First-principles data

Task: estimate the r2SCAN ΔSCF result for a Ga atom (neighbours O at 1.80, 1.84, 1.85 and 1.94 Å; nearest metal Ga at 2.96 Å; 2.4 Å from the defect) at interstitial H (charge +1; as a hydroxyl; nearest metals Ga at 2.3 Å, Ga at 2.4 Å, Ga at 2.4 Å, Ga at 2.5 Å and Ga at 2.9 Å) in amorphous Ga2O3 (remark: not checked against measurements; a learned potential made the glass; without the cell's charged background, about 0.2 eV higher per unit of positive charge).
Answer: Ga 2p binding energy relative to the average for gallium in the defect-free film 0.02 eV

Task: estimate the r2SCAN ΔSCF result for the Ga_Ge-C_Ge complex in diamond-cubic Ge (at the measured lattice, charge -1, atom: Ga with 1 C at 2.09 Å and 3 Ge at 2.49 Å, part of the defect) (remark: such values missed their lab check, which had only other elements; one k-point can split like atoms by about 0.3 eV).
Answer: Ga 2p core-level binding energy shift relative to substitutional Ga on the Ge site in charge state -1 0.27 eV, Ga 2p BE shift due to initial-state effects, relative to the Ga-on-Ge defect at q = -1 0.15 eV and core-hole screening contribution to the Ga 2p binding-energy shift with respect to substitutional Ga_Ge with charge -1 0.12 eV

Q: What does LAK ΔSCF on r2SCAN geometries give for a Ga atom (neighbours O at 1.83, 1.83, 1.85 and 1.95 Å; nearest metal Ga at 2.95 Å; 2.27 Å from the defect) at interstitial H (charge +1; as a hydroxyl; nearest metals Ga at 2.3 Å, Zn at 2.4 Å, Zn at 2.5 Å, Zn at 2.7 Å and Ga at 2.9 Å) in In-Ga-Zn oxide (amorphous, 1:3:2 metal atomic ratio) (remark: not checked against measurements; a learned potential made the glass; includes a lasting rearrangement of the glass; without the cell's charged background, about 0.2 eV higher per unit of positive charge)?
A: The Ga 2p binding energy relative to the average for gallium in the defect-free film is 0.61 eV.

Q: What does r2SCAN ΔSCF give for a Ga atom (with a share of the trapped electrons; neighbours O at 1.89, 1.94 and 2.01 Å; nearest metal Ga at 2.56 Å; 1.5 Å from the defect) at an O vacancy holding one H (charge -1; as H on metal; the missing O was bonded to 3 Ga and 1 Zn; nearest metals Ga at 1.5 Å, Ga at 1.8 Å, Zn at 2.2 Å, Ga at 2.4 Å and Zn at 3.4 Å) in In-Ga-Zn oxide (amorphous, 1:4:1 metal atomic ratio) (remark: not checked against measurements; a learned potential made the glass; it may ionize in a larger cell; metals trap two of the electrons, and in HSE06 such forms are almost never as stable as charge +1; without the cell's charged background, about 0.2 eV higher per unit of positive charge)?
A: The Ga 2p binding energy relative to the average for gallium in the defect-free film is -0.77 eV.